(001)-oriented Ta₂WO₆ surface (P4₂/mnm, tetragonal), 12.7 Å film by r2SCAN → specific surface energy 2.1 J/m2
Ta₂NbWRu₂ (Cmmm, orthorhombic), neutral point defect V_Ta, 24-atom cell, from the pure elements by HSE06 (remark: doubtful: it includes the strain energy of another functional's geometry) → formation energy 2.9 eV
(11-20)-oriented LaAgSeTe surface (R-3m, rhombohedral), 9.5 Å film by HISS → electron affinity χ 2.7 eV
Cu₆InO₈ (Fm-3m, cubic), point defect C_O, 12.5% C by HSE06 → electronic density of states near the Fermi level (within about 0.4 eV) 0.290 states/eV per atom
Cs₃AgAuI (C2/c, monoclinic) by HSE06 (remark: doubtful) → electron effective mass m* 0.73 m_e
CdMg₃ZnO₅ (P1, triclinic) by PBEsol → median photon energy hν for optical transitions 7.580 eV, excess enthalpy over a mechanical mixture of I-4 CdZn₄O₅ and I-4 CdMg₄O₅ -4.244 meV/atom
BaSrSnBiO₆ (F-43m, cubic) by PBEsol → E_f -2.0 eV atom⁻¹
Cu2GeTe3 (Cm) by PBEsol → V/N 26 Å³ per atom
(100)-oriented RuNbO₄ surface (P-42₁m, tetragonal), 9.6 Å film by SCAN+rVV10 → ionization energy 6.4 eV
Bi3Sb3S2Te7 (P1), sheet, 1 layer by optB86b-vdW (remark: doubtful) → ionization energy 5.3 eV
Ba₂HfSe₄ (P2₁/m, monoclinic), neutral point defect V_Se (site 1 of 3), 28-atom cell, from the pure elements by PBEsol → formation energy 4.3 eV
KPrO₂ (R-3m, rhombohedral) by HSE06 → electronic density of states near the Fermi level (within about 0.2 eV) 0.466 states/eV per atom, near-EF spin polarization 100 %, largest atomic spin magnetic moment 1.906 Bohr magnetons